## trigonal TaBe2C2 [P-3m1, trigonal]
r2SCAN meta-GGA results
calculated density: 8.66 g cm⁻³
energy relative to competing phases: 62 meV atom⁻¹
cohesive energy per atom: 6.54 eV/atom
D(E_F): 0.19 per eV per atom